Relaxed structures from a DFT study of Al on Si's site at the C core of the Frank partial of vacancy type in SiC (P63mc)

They can include metastable forms and reference structures, such as a clean host or a free molecule. Learned potentials proposed many of the starting structures, and made any amorphous part.

The defect in the dipole's cell (AlC360Si359, charge +1), relaxed in r2SCAN:
720
Lattice="15.9459 -19.0004 0.0069 16.0182 19.0004 0.1043 0 0 12.3107" pbc="T T T"
C 17.715 -11.63 0.032
C 15.939 -9.074 0.034
C 14.206 -6.496 0.04
C 10.748 -3.759 0.034
C 5.38 4.882 0.034
Si 21.263 -10.871 0.055
C 21.254 -8.987 0.059
Si 19.475 -8.427 0.054
Si 24.801 -8.035 0.067
C 19.485 -6.541 0.07
Si 15.991 -5.932 0.061
Si 21.24 -5.859 0.075
C 16.042 -4.062 0.091
C 21.258 -3.995 0.092
Si 12.58 -3.36 0.075
Si 17.804 -3.436 0.101
C 17.881 -1.564 0.138
C 12.725 -1.536 0.145
Si 16.144 -0.937 0.141
Si 21.361 -0.911 0.146
C 8.95 2.937 0.106
C 14.285 3.405 0.14
C 19.486 3.423 0.146
Si 10.71 3.748 0.127
Si 21.243 3.99 0.142
Si 16.025 4.055 0.137
C 10.683 5.609 0.105
Si 7.115 5.762 0.073
C 16.005 5.929 0.115
C 21.27 5.851 0.105
Si 12.452 6.376 0.108
Si 17.766 6.572 0.11
C 7.125 7.665 0.07
C 12.467 8.254 0.092
C 17.767 8.466 0.09
Si 10.66 8.686 0.084
Si 15.99 9.08 0.089
C 10.665 10.566 0.068
Si 11.035 -0.874 0.176
C 11.04 0.896 0.188
C 16.123 0.928 0.171
Si 14.386 1.544 0.172
Si 19.536 1.552 0.209
C 21.272 0.918 0.295
Al 9.125 1.024 0.321
Si 7.995 -5.281 1.441
C 8.053 -3.395 1.364
C 25.257 0.463 1.351
C 16.771 -16.746 1.506
C 13.228 -14.038 1.516
Si 15.024 -13.486 1.533
C 9.729 -11.105 1.52
Si 13.285 -10.828 1.542
C 7.948 -8.397 1.498
Si 11.522 -8.166 1.536
C 11.535 -6.287 1.547
C 6.177 -5.679 1.485
C 2.643 -2.889 1.471
Si 4.475 -2.289 1.466
Si 24.23 -1.101 1.541
C 4.444 -0.338 1.524
Si 0.767 0.331 1.466
Si 27.181 0.532 1.491
Si 2.645 2.895 1.52
C 18.609 -14.187 1.551
Si 20.392 -13.489 1.571
C 15.041 -11.57 1.554
C 20.397 -11.569 1.586
Si 18.603 -10.984 1.575
C 18.599 -9.088 1.587
C 13.271 -8.939 1.554
C 23.926 -8.74 1.606
Si 16.832 -8.454 1.579
Si 22.12 -8.296 1.602
C 16.85 -6.567 1.598
C 22.122 -6.43 1.611
Si 18.616 -5.933 1.611
Si 13.353 -5.846 1.58
Si 23.869 -5.706 1.603
C 18.653 -4.061 1.635
C 13.415 -3.997 1.618
C 23.848 -3.886 1.599
Si 15.197 -3.423 1.634
Si 20.403 -3.401 1.639
Si 9.874 -3.089 1.574
Si 25.501 -2.973 1.596
C 29.111 -2.932 1.577
C 30.882 -0.303 1.561
C 6.315 2.37 1.591
C 27.359 2.521 1.575
Si 29.179 3.027 1.595
Si 8.027 3.348 1.635
Si 23.871 3.799 1.58
C 8.016 5.245 1.635
C 23.927 5.645 1.591
Si 25.748 5.998 1.608
Si 9.772 6.106 1.639
Si 15.119 6.535 1.649
Si 20.41 6.508 1.641
C 9.795 7.987 1.627
Si 7.981 8.385 1.611
C 15.121 8.422 1.631
C 20.415 8.392 1.622
Si 23.992 8.714 1.609
Si 13.328 8.942 1.627
Si 18.654 9.079 1.625
C 13.321 10.842 1.609
C 18.645 10.981 1.609
Si 11.512 11.301 1.604
Si 22.204 11.406 1.605
Si 16.861 11.636 1.608
C 11.499 13.216 1.593
C 16.849 13.561 1.593
Si 13.22 14.09 1.587
Si 18.647 14.181 1.59
Si 14.97 16.757 1.571
C 15.287 -1.558 1.677
C 20.495 -1.541 1.678
C 10.02 -1.262 1.736
Si 13.562 -0.925 1.689
Si 18.737 -0.935 1.682
C 13.547 0.918 1.714
C 18.693 0.929 1.737
Si 11.795 1.491 1.716
Si 16.955 1.562 1.71
C 11.658 3.31 1.675
C 16.889 3.438 1.679
C 22.086 3.361 1.686
Si 13.396 3.983 1.672
Si 18.636 4.056 1.68
C 13.363 5.836 1.651
C 18.635 5.932 1.652
C 8.797 -0.312 1.874
Si 22.164 1.516 1.873
Si 6.108 0.469 2.032
C 7.507 -0.765 2.19
Si 7.217 -2.609 2.846
Si 24.474 1.275 2.836
C 14.031 -16.69 3.028
Si 15.858 -16.092 3.047
Si 8.853 -7.871 3.038
C 8.848 -5.974 3.01
Si 5.319 -4.953 3.021
C 5.363 -2.989 2.994
C 1.654 -0.319 3.015
Si 3.453 0.319 3.039
C 15.906 -14.168 3.071
Si 17.701 -13.543 3.091
Si 12.376 -13.301 3.057
C 17.715 -11.627 3.109
C 12.382 -11.389 3.077
Si 15.94 -10.967 3.098
Si 21.259 -10.867 3.135
Si 10.636 -10.58 3.063
C 15.939 -9.073 3.112
C 21.252 -8.984 3.137
C 10.605 -8.69 3.069
Si 14.183 -8.373 3.1
Si 19.474 -8.425 3.132
Si 24.8 -8.035 3.145
C 14.206 -6.496 3.119
C 19.486 -6.54 3.147
C 24.803 -6.165 3.142
Si 15.991 -5.932 3.139
Si 10.679 -5.604 3.087
Si 26.524 -5.265 3.139
C 10.734 -3.744 3.129
Si 22.996 -3.312 3.137
C 26.495 -3.336 3.133
Si 28.157 -2.333 3.11
C 23.159 -1.416 3.111
C 28.053 -0.27 3.055
Si 29.946 0.357 3.097
C 3.553 2.262 3.067
Si 5.349 3.016 3.112
C 24.691 3.093 3.098
Si 26.537 3.323 3.122
C 5.353 4.934 3.119
C 26.596 5.244 3.145
Si 23.069 6.326 3.141
C 23.074 8.2 3.146
C 10.664 10.566 3.146
C 21.305 10.845 3.146
C 15.976 10.983 3.149
Si 14.175 11.553 3.145
Si 19.54 11.587 3.146
C 14.149 13.494 3.129
C 19.535 13.512 3.131
Si 15.929 14.188 3.128
C 15.899 16.117 3.114
Si 17.715 16.753 3.113
Si 21.241 -5.86 3.153
C 16.041 -4.061 3.169
C 21.259 -3.995 3.169
Si 12.57 -3.356 3.16
Si 17.804 -3.436 3.179
C 17.878 -1.563 3.215
C 12.704 -1.527 3.232
Si 16.139 -0.936 3.217
Si 21.362 -0.911 3.223
C 16.115 0.929 3.244
Si 14.376 1.546 3.243
C 8.951 2.852 3.191
C 14.283 3.405 3.214
C 19.487 3.423 3.223
Si 10.723 3.742 3.206
Si 21.243 3.991 3.219
Si 16.025 4.055 3.213
C 10.677 5.6 3.184
Si 7.105 5.777 3.159
C 16.004 5.929 3.191
C 21.27 5.851 3.182
Si 12.452 6.373 3.186
Si 17.765 6.572 3.187
C 7.121 7.673 3.152
C 12.466 8.252 3.17
C 17.766 8.465 3.167
Si 10.659 8.686 3.163
Si 21.32 8.953 3.157
Si 15.99 9.078 3.166
Si 10.998 -0.902 3.27
C 10.99 0.89 3.282
Si 19.538 1.553 3.285
C 21.273 0.918 3.372
Si 9.179 1.008 3.394
Si 6.063 0.45 4.426
C 25.256 0.463 4.429
Si 7.981 -5.25 4.528
C 8.012 -3.341 4.451
C 2.619 -2.898 4.545
Si 4.438 -2.291 4.54
C 16.758 -16.746 4.589
C 18.601 -14.181 4.634
C 13.227 -14.039 4.594
Si 15.023 -13.486 4.612
C 15.04 -11.569 4.632
C 9.728 -11.105 4.598
Si 13.284 -10.828 4.62
C 13.27 -8.938 4.632
C 7.946 -8.395 4.577
Si 11.521 -8.163 4.614
C 11.534 -6.283 4.626
C 6.172 -5.678 4.562
Si 24.23 -1.102 4.619
C 4.338 -0.342 4.572
C 30.867 -0.305 4.648
Si 0.74 0.33 4.559
Si 27.18 0.531 4.57
Si 2.629 2.901 4.606
Si 20.38 -13.474 4.664
C 20.392 -11.56 4.671
Si 18.599 -10.98 4.656
C 18.598 -9.086 4.665
C 23.926 -8.739 4.685
Si 16.831 -8.453 4.657
Si 22.12 -8.296 4.68
C 16.851 -6.566 4.675
C 22.122 -6.43 4.689
Si 18.616 -5.933 4.688
Si 13.352 -5.844 4.658
Si 23.87 -5.706 4.681
C 18.655 -4.061 4.711
C 13.413 -3.994 4.696
C 23.848 -3.886 4.677
Si 15.196 -3.423 4.711
Si 20.404 -3.401 4.715
Si 9.83 -3.037 4.656
Si 25.501 -2.973 4.674
C 29.107 -2.934 4.655
C 6.271 2.41 4.656
C 27.358 2.52 4.654
Si 29.178 3.027 4.674
Si 8.007 3.326 4.723
Si 23.871 3.799 4.657
Si 13.401 3.984 4.748
C 8.017 5.227 4.702
C 23.927 5.645 4.669
C 13.363 5.836 4.728
C 18.635 5.933 4.73
Si 25.749 5.998 4.686
Si 9.771 6.102 4.718
Si 15.12 6.535 4.727
Si 20.41 6.508 4.719
C 9.795 7.983 4.704
Si 7.981 8.386 4.69
C 15.121 8.422 4.709
C 20.415 8.391 4.7
Si 23.992 8.715 4.687
Si 13.328 8.941 4.705
Si 18.653 9.078 4.703
C 13.32 10.841 4.687
C 18.643 10.979 4.688
Si 11.512 11.301 4.682
Si 22.204 11.408 4.683
Si 16.858 11.634 4.686
C 11.498 13.215 4.672
C 16.842 13.557 4.67
Si 13.218 14.088 4.666
Si 18.637 14.175 4.667
Si 14.963 16.755 4.652
C 15.284 -1.557 4.753
C 20.496 -1.541 4.754
C 9.94 -1.195 4.828
Si 13.558 -0.925 4.767
Si 18.739 -0.935 4.757
C 13.543 0.918 4.784
C 18.693 0.929 4.811
Si 11.798 1.492 4.816
Si 16.956 1.563 4.782
C 11.663 3.307 4.751
C 16.889 3.439 4.754
C 22.086 3.361 4.763
Si 18.636 4.057 4.757
C 8.733 -0.08 5.018
Si 22.164 1.516 4.951
C 7.258 -0.543 5.5
Si 7.171 -2.499 5.922
Si 24.474 1.275 5.914
C 14.028 -16.691 6.109
Si 15.854 -16.091 6.13
Si 12.376 -13.3 6.135
Si 10.635 -10.579 6.14
C 10.603 -8.689 6.145
Si 8.852 -7.863 6.114
C 8.844 -5.963 6.084
Si 5.317 -4.947 6.094
C 5.345 -2.991 6.062
C 1.662 -0.318 6.099
C 28.051 -0.27 6.136
Si 3.473 0.323 6.105
C 3.548 2.261 6.143
C 15.903 -14.168 6.152
Si 17.698 -13.542 6.173
C 17.713 -11.627 6.19
C 12.381 -11.388 6.155
Si 15.938 -10.966 6.177
Si 21.26 -10.868 6.216
C 15.939 -9.073 6.189
C 21.254 -8.985 6.216
Si 14.183 -8.373 6.177
Si 19.474 -8.426 6.21
Si 24.801 -8.034 6.223
C 14.208 -6.496 6.193
C 19.486 -6.54 6.225
C 24.804 -6.165 6.22
Si 15.992 -5.932 6.215
Si 21.241 -5.859 6.231
Si 10.674 -5.589 6.157
Si 26.524 -5.265 6.217
C 16.045 -4.062 6.243
C 21.259 -3.995 6.247
C 10.723 -3.721 6.193
Si 12.565 -3.349 6.232
Si 22.996 -3.312 6.215
C 26.495 -3.336 6.212
Si 28.157 -2.333 6.19
C 23.158 -1.416 6.189
Si 29.942 0.357 6.182
Si 5.35 2.988 6.181
C 24.691 3.093 6.176
Si 26.537 3.323 6.201
C 5.354 4.922 6.2
C 26.596 5.244 6.222
Si 7.106 5.764 6.234
Si 23.069 6.326 6.218
C 7.123 7.665 6.227
C 23.073 8.2 6.224
C 12.467 8.252 6.248
C 17.766 8.465 6.245
Si 10.659 8.685 6.24
Si 21.319 8.954 6.235
Si 15.99 9.079 6.244
C 10.665 10.565 6.223
C 21.305 10.847 6.224
C 15.975 10.983 6.228
Si 14.175 11.553 6.223
Si 19.54 11.587 6.223
C 14.149 13.494 6.208
C 19.533 13.512 6.207
Si 15.928 14.188 6.207
C 15.897 16.117 6.193
Si 17.713 16.754 6.193
Si 17.806 -3.436 6.254
C 17.884 -1.564 6.289
C 12.696 -1.52 6.305
Si 10.984 -0.885 6.343
Si 16.147 -0.936 6.289
Si 21.362 -0.911 6.3
C 16.122 0.929 6.315
Si 14.386 1.548 6.315
C 8.971 2.862 6.267
C 14.287 3.407 6.29
C 19.486 3.423 6.3
Si 10.727 3.745 6.285
Si 21.243 3.99 6.297
Si 16.028 4.056 6.289
C 10.682 5.601 6.261
C 16.005 5.93 6.269
C 21.27 5.851 6.26
Si 12.455 6.375 6.264
Si 17.766 6.572 6.265
C 11.028 0.905 6.387
C 21.273 0.918 6.449
Si 19.537 1.553 6.362
Si 9.214 1.021 6.476
Si 6.29 0.279 7.388
C 8.009 -3.319 7.516
C 25.256 0.463 7.508
C 6.173 -5.673 7.636
Si 7.98 -5.234 7.598
C 2.63 -2.895 7.623
Si 4.455 -2.299 7.602
C 4.463 -0.341 7.575
Si 0.761 0.331 7.64
C 16.764 -16.746 7.67
C 18.603 -14.185 7.713
C 13.226 -14.038 7.673
Si 15.023 -13.485 7.691
Si 20.386 -13.485 7.74
C 15.04 -11.569 7.711
C 9.727 -11.105 7.675
Si 18.601 -10.983 7.735
Si 13.284 -10.827 7.698
C 18.599 -9.087 7.743
C 13.271 -8.937 7.708
Si 16.832 -8.454 7.734
C 7.946 -8.394 7.652
Si 11.521 -8.162 7.687
C 11.536 -6.283 7.692
Si 13.354 -5.845 7.73
Si 9.833 -3.035 7.731
C 29.11 -2.932 7.735
Si 24.23 -1.101 7.697
C 30.878 -0.304 7.731
Si 27.179 0.532 7.65
C 6.324 2.317 7.673
C 27.358 2.52 7.733
Si 2.637 2.897 7.681
Si 23.871 3.799 7.735
C 23.927 5.645 7.746
C 11.499 13.216 7.75
C 16.845 13.559 7.748
Si 13.219 14.089 7.744
Si 18.642 14.177 7.744
Si 14.969 16.757 7.732
C 20.393 -11.566 7.751
C 23.927 -8.74 7.761
Si 22.121 -8.296 7.759
C 16.852 -6.566 7.752
C 22.122 -6.43 7.768
Si 18.617 -5.933 7.766
Si 23.87 -5.705 7.759
C 18.655 -4.061 7.789
C 13.419 -3.996 7.763
C 23.848 -3.886 7.756
Si 15.201 -3.423 7.783
Si 20.404 -3.401 7.793
Si 25.501 -2.973 7.753
C 15.299 -1.559 7.822
C 20.496 -1.541 7.832
Si 13.58 -0.923 7.831
Si 18.739 -0.935 7.835
Si 29.177 3.027 7.754
Si 8.027 3.316 7.787
C 11.675 3.316 7.829
C 16.889 3.438 7.832
C 22.085 3.361 7.841
Si 13.409 3.99 7.827
Si 18.636 4.056 7.835
C 8.021 5.222 7.778
C 13.368 5.84 7.806
C 18.636 5.933 7.808
Si 25.748 5.998 7.763
Si 9.774 6.101 7.794
Si 15.123 6.537 7.805
Si 20.41 6.508 7.797
C 9.795 7.983 7.78
Si 7.981 8.385 7.765
C 15.122 8.423 7.787
C 20.415 8.392 7.777
Si 23.991 8.715 7.763
Si 13.329 8.943 7.783
Si 18.654 9.079 7.781
C 13.321 10.842 7.766
C 18.644 10.98 7.766
Si 11.513 11.301 7.76
Si 22.205 11.412 7.759
Si 16.859 11.635 7.763
C 9.965 -1.201 7.917
C 13.578 0.92 7.86
C 18.693 0.929 7.888
Si 11.846 1.504 7.891
Si 16.957 1.562 7.859
Si 22.162 1.516 8.029
C 8.765 -0.12 8.144
C 7.311 -0.582 8.643
Si 7.195 -2.524 9.014
Si 24.473 1.276 8.992
C 5.36 -2.994 9.14
C 14.032 -16.69 9.187
Si 15.86 -16.091 9.208
C 15.905 -14.168 9.23
Si 12.375 -13.3 9.213
C 12.381 -11.388 9.232
Si 10.635 -10.579 9.217
C 10.605 -8.689 9.22
Si 8.853 -7.866 9.187
C 8.849 -5.968 9.152
Si 10.682 -5.604 9.226
Si 5.322 -4.948 9.172
C 1.726 -0.316 9.167
C 28.055 -0.269 9.215
Si 3.57 0.323 9.156
C 3.579 2.251 9.211
Si 5.386 2.935 9.226
Si 17.701 -13.546 9.25
C 17.714 -11.63 9.268
Si 15.94 -10.967 9.255
Si 21.261 -10.869 9.291
C 15.939 -9.074 9.267
C 21.254 -8.985 9.294
Si 14.184 -8.373 9.254
Si 19.475 -8.426 9.288
Si 24.801 -8.034 9.301
C 14.207 -6.496 9.27
C 19.486 -6.541 9.303
C 24.804 -6.165 9.298
Si 15.992 -5.932 9.292
Si 21.24 -5.859 9.309
Si 26.525 -5.265 9.295
C 16.044 -4.062 9.32
C 21.258 -3.995 9.325
C 10.745 -3.744 9.253
Si 12.583 -3.358 9.303
Si 17.806 -3.437 9.332
Si 22.995 -3.312 9.293
C 26.496 -3.335 9.289
Si 28.159 -2.331 9.268
C 23.157 -1.416 9.267
Si 29.951 0.358 9.26
C 8.986 2.863 9.347
C 24.69 3.093 9.254
Si 26.536 3.323 9.279
C 5.374 4.888 9.262
C 26.595 5.244 9.3
C 10.685 5.605 9.338
Si 7.109 5.767 9.302
C 16.006 5.93 9.347
C 21.27 5.851 9.338
Si 23.069 6.326 9.296
Si 12.457 6.377 9.342
Si 17.767 6.573 9.343
C 7.122 7.668 9.299
C 23.073 8.2 9.3
C 12.467 8.254 9.325
C 17.767 8.466 9.324
Si 10.66 8.686 9.317
Si 21.32 8.955 9.312
Si 15.991 9.08 9.323
C 10.665 10.566 9.301
C 21.307 10.848 9.301
C 15.977 10.985 9.306
Si 14.177 11.555 9.301
Si 19.541 11.589 9.301
C 14.153 13.497 9.286
C 19.537 13.513 9.285
Si 15.934 14.192 9.285
C 15.911 16.123 9.272
Si 17.735 16.757 9.271
C 17.884 -1.564 9.368
C 12.747 -1.533 9.368
Si 11.062 -0.89 9.388
Si 16.147 -0.937 9.369
Si 21.361 -0.911 9.378
C 11.09 0.901 9.445
C 16.129 0.928 9.397
Si 14.395 1.547 9.399
Si 19.535 1.552 9.441
C 14.288 3.407 9.371
C 19.485 3.423 9.379
Si 10.741 3.751 9.364
Si 21.242 3.99 9.375
Si 16.028 4.056 9.369
C 21.271 0.918 9.527
Si 9.302 1.04 9.53
Si 6.357 0.326 10.522
C 8.048 -3.362 10.589
C 25.256 0.463 10.585
C 16.779 -16.747 10.743
C 13.227 -14.038 10.75
C 7.947 -8.397 10.727
C 6.179 -5.674 10.715
Si 7.994 -5.26 10.673
C 2.651 -2.887 10.705
Si 4.487 -2.296 10.685
C 4.54 -0.338 10.682
Si 0.793 0.331 10.709
Si 27.179 0.532 10.726
C 18.613 -14.192 10.787
Si 15.023 -13.485 10.768
Si 20.4 -13.505 10.81
C 15.04 -11.569 10.788
C 20.4 -11.579 10.823
C 9.728 -11.105 10.753
Si 18.605 -10.988 10.81
Si 13.285 -10.828 10.775
C 18.601 -9.091 10.821
C 13.272 -8.938 10.786
C 23.926 -8.741 10.839
Si 16.833 -8.455 10.812
Si 22.121 -8.296 10.835
Si 11.522 -8.166 10.765
C 16.851 -6.567 10.831
C 22.122 -6.43 10.845
C 11.537 -6.287 10.771
Si 18.616 -5.933 10.844
Si 13.355 -5.847 10.809
Si 23.869 -5.705 10.837
C 13.42 -3.998 10.844
C 23.848 -3.886 10.833
Si 9.879 -3.09 10.794
Si 25.5 -2.973 10.83
C 29.115 -2.93 10.811
Si 24.229 -1.101 10.775
C 30.897 -0.302 10.802
C 6.349 2.315 10.764
C 27.358 2.521 10.81
Si 2.656 2.889 10.754
Si 29.178 3.028 10.83
Si 23.87 3.799 10.813
C 8.019 5.242 10.842
C 23.927 5.645 10.824
Si 25.748 5.999 10.841
Si 7.981 8.383 10.841
Si 23.992 8.714 10.839
C 13.321 10.843 10.843
C 18.646 10.982 10.844
Si 11.513 11.302 10.838
Si 22.207 11.41 10.837
Si 16.862 11.638 10.842
C 11.5 13.217 10.827
C 16.852 13.563 10.827
Si 13.221 14.091 10.821
Si 18.651 14.182 10.823
Si 14.976 16.759 10.808
C 18.653 -4.061 10.868
Si 15.202 -3.424 10.864
Si 20.403 -3.401 10.871
C 15.3 -1.56 10.906
C 20.495 -1.541 10.911
C 10.078 -1.263 10.934
Si 13.579 -0.924 10.919
Si 18.737 -0.936 10.915
C 13.58 0.918 10.942
Si 16.956 1.561 10.942
Si 8.042 3.343 10.868
C 11.672 3.316 10.912
C 16.889 3.438 10.912
C 22.085 3.361 10.919
Si 13.405 3.988 10.908
Si 18.636 4.056 10.913
C 13.367 5.839 10.885
C 18.635 5.933 10.886
Si 9.774 6.106 10.871
Si 15.122 6.537 10.883
Si 20.41 6.508 10.874
C 9.796 7.987 10.857
C 15.122 8.423 10.865
C 20.416 8.392 10.855
Si 13.329 8.943 10.861
Si 18.655 9.08 10.859
C 8.893 -0.33 10.967
C 18.693 0.928 10.97
Si 11.841 1.499 10.984
Si 22.162 1.516 11.106
C 7.644 -0.673 11.485
Si 7.269 -2.572 12.098
Si 24.473 1.276 12.07
C 8.854 -5.985 12.232
C 5.398 -2.965 12.225
C 1.737 -0.314 12.245
C 14.034 -16.689 12.261
Si 15.863 -16.091 12.279
C 15.907 -14.168 12.304
Si 17.704 -13.546 12.323
Si 12.376 -13.3 12.29
C 12.382 -11.389 12.31
Si 15.94 -10.967 12.331
Si 10.637 -10.581 12.295
C 10.607 -8.692 12.299
Si 14.183 -8.373 12.332
Si 8.856 -7.876 12.265
Si 10.685 -5.615 12.311
Si 5.335 -4.942 12.253
Si 28.159 -2.331 12.344
C 23.157 -1.416 12.345
C 28.056 -0.268 12.287
Si 3.591 0.326 12.256
Si 29.952 0.359 12.33
C 3.587 2.25 12.294
Si 5.395 2.924 12.323
C 24.691 3.093 12.332
C 15.913 16.124 12.348
Si 17.74 16.759 12.348
C 24.804 -6.165 12.375
Si 26.525 -5.265 12.372
Si 22.995 -3.312 12.371
C 26.497 -3.335 12.366
Si 26.536 3.323 12.356
C 26.596 5.245 12.378
Si 23.069 6.326 12.374
C 23.074 8.201 12.378
Si 21.32 8.953 12.389
C 21.307 10.846 12.378
C 15.977 10.985 12.383
Si 14.177 11.555 12.379
Si 19.545 11.592 12.379
C 14.153 13.498 12.363
C 19.546 13.522 12.364
Si 15.935 14.193 12.362
